## Gd12Al20O47S (P1)
r2SCAN results
shear modulus: 103 GPa
Young's modulus: 258 GPa

## NiTe (R-3m)
r2SCAN+rVV10 results
shear modulus: 22 GPa
Young's modulus: 57 GPa

## BiPd (P6_3/mmc)
r2SCAN results
shear modulus: 26 GPa
Young's modulus: 72 GPa

## Sc5Ag3 (P4/mmm)
r2SCAN results
shear modulus: 35 GPa
Young's modulus: 91 GPa

## ZrHfCN (R3m)
r2SCAN results
shear modulus: 189 GPa
Young's modulus: 455 GPa

## InYTe2 (R-3m)
r2SCAN+rVV10 results
shear modulus: 22 GPa
Young's modulus: 54 GPa

## In5Mg7 (P4/mmm)
r2SCAN results
shear modulus: 20 GPa
Young's modulus: 52 GPa

## AlCu4 (P2_13)
r2SCAN results
shear modulus: 56 GPa
Young's modulus: 148 GPa

## 2H-WS2
r2SCAN+D4 results
shear modulus: 41 GPa
Young's modulus: 100 GPa
measured: WS2 (P63/mmc): Young's modulus 302.4 GPa (monolayer)

## Ca2Pt2Si (Fdd2)
r2SCAN results
shear modulus: 39 GPa
Young's modulus: 101 GPa

## Hf3ScN (Pm-3m)
r2SCAN results
shear modulus: 70 GPa
Young's modulus: 180 GPa

## ZrMg2 (I4/mmm)
r2SCAN results
shear modulus: 39 GPa
Young's modulus: 96 GPa

## PtSi2 (Pnnm)
r2SCAN results
shear modulus: 79 GPa
Young's modulus: 203 GPa

## ScSn2 (I41/amd)
r2SCAN results
shear modulus: 40 GPa
Young's modulus: 100 GPa

## ordered MgSnSb1.5P0.5 (C2)
r2SCAN+rVV10 results
shear modulus: 20 GPa
Young's modulus: 53 GPa

## Sc6GeTe5 (P-62m)
r2SCAN results
shear modulus: 42 GPa
Young's modulus: 104 GPa